Calculated properties

Formula  Space group  System  Method  Remark  Result  measured
rutile SnO2  P42/mnm  +1.5% shear strain between [100] and [001]  HSE06 hybrid DFT  -  computed bandgap energy 2.79 eV  SnO2 (P42/mnm): band gap = 3.6 eV (n-type)
TaCo₂  No. 2  -  SevenNet-0 (machine-learned potential)  -  highest zone-center phonon frequency of the computed cell 217.7 cm⁻¹  -
ordered Cd₀.₂₅Zn₀.₇₅Se  No. 160  under biaxial strain of -1.2% in the (112̄0) plane  r2SCAN meta-GGA  -  min. optical phonon freq. at Γ (imag. as negative) 32.21 cm⁻¹  -
TiTe3  P4/mmm  -  MS-PBEl  -  volume per atom 28.5 Å³ per atom  -
Y₂NBr₃  No. 12  -  r2SCAN+D3(BJ)-ATM  -  effective mass of electrons 1.23 m_0  -
RbAg2YCl6  R-3  -  DFT-LDA  -  min. optical phonon freq. at Γ (imag. as negative) 27.71 cm⁻¹  -
K₂PtTe₂  No. 71  -  HSE06 hybrid DFT  -  computed bandgap energy 1.53 eV  -
Tl₂AsPF₈  No. 5  -  DFT-LDA  doubtful  hole eff. mass (directional harmonic avg.) 5.028 m_0  -
SrMgZn4  P6/mmm  -  DFT (PBEsol)  -  min. optical phonon freq. at Γ (imag. as negative) 82.47 cm⁻¹; basal-plane resistivity due to electron-phonon scattering at room temperature 8.055 micro-ohm cm; phonon-limited electrical resistivity ρc at room temperature 62.79 micro-ohm cm; electron-phonon coupling parameter 0.371; electron mean free path (EMFP) at room temperature 11.29 nm  -
CrB-type yttrium monosilicide  -  [100] axis strained uniaxially by +0.8%  PET-OMat-S (machine-learned potential)  without LO-TO splitting  maximum zone-center phonon frequency (no LO-TO splitting) 336 cm⁻¹  -
Mg₂CdN₂  No. 12  in the Mg₂ZnN₂ lattice  HSE06 hybrid DFT  -  computed bandgap energy 1.79 eV  -
zinc monoxide  -  +1.5% [0001]/[112̄0] shear strain  r2SCAN meta-GGA  -  ⟨dNN⟩ 1.975 Å; shortest Zn–neighbor distance in the first coordination shell 1.975 Å; longest Zn bond length in the first coordination shell 1.980 Å  -
Pt₂CdCu  No. 99  -  PET-OMAD-S (machine-learned potential)  -  min. optical phonon freq. at Γ (imag. as negative) 77.65 cm⁻¹  -
Ga₂Al₂B₃As₇  No. 119  -  DFT-LDA  -  volume per atom 18.1 Å³ per atom  -
Cs2SnCd2Te4  C2/m  -  EV93  -  hole eff. mass (directional harmonic avg.) 0.922 m_0  -
AgHf₂Ti  No. 123  -  r2SCAN meta-GGA  -  density 10.90 g/cm3; ⟨dNN⟩ 2.981 Å; lattice constant a 3.097 Å; unit-cell edge length c 8.145 Å; average nearest-neighbor distance at the 12-coordinate Ag site 3.039 Å  -
In₂TeS₄  No. 12  -2.25% biaxial strain in (001), no Poisson relaxation  MACE-MPA-0+D3(BJ) (machine-learned potential)  -  min. optical phonon freq. at Γ (imag. as negative) 39.94 cm⁻¹  -
CsCdP  No. 194  -  PBEsol+D3(BJ)  -  hole eff. mass (directional harmonic avg.) 0.108 m_0; shear modulus (VRH average) 22.62 GPa; Young's modulus (Voigt–Reuss–Hill average) 56.14 GPa; stiffness matrix element C11 91.47 GPa; stiffness matrix element C12 35.40 GPa  -
PtSe₆Br₂  No. 2  -  rVV10  doubtful  effective mass of electrons 0.63 m_0  -
ZrTi₂MoGe₂  No. 99  -  PET-OMat-S (machine-learned potential)  -  volume per atom 16.8 Å³ per atom  -
MnFeF₆  No. 148  -  r2SCAN meta-GGA  not the ground state  volume per atom 13.0 Å³ per atom  -
HfTiS4  Imma  -  PET-OMAD-S (machine-learned potential)  -  shear modulus (VRH average) 29.02 GPa; Young's modulus (Voigt–Reuss–Hill average) 71.87 GPa; highest zone-center phonon frequency of the computed cell 341.4 cm⁻¹; Hill-averaged Poisson ratio 0.238; longitudinal sound velocity vl (polycrystalline) 4.179 km s⁻¹; transverse acoustic velocity vT in polycrystalline form 2.449 km s⁻¹  -
LaRhP  P-6m2  -  HSE06 hybrid DFT  -  computed bandgap energy 0.00 eV  LaRhP (I41md): band gap = 0 eV (a metal, no gap)
Mg₂SnSiAs₄  No. 82  -  HSE06 hybrid DFT  -  stiffness matrix element C13 47.97 GPa; stiffness matrix element C33 76.18 GPa; stiffness matrix element C44 39.98 GPa; Hill-averaged Poisson ratio 0.292; longitudinal sound velocity vl (polycrystalline) 4.911 km s⁻¹; transverse acoustic velocity vT in polycrystalline form 2.661 km s⁻¹  -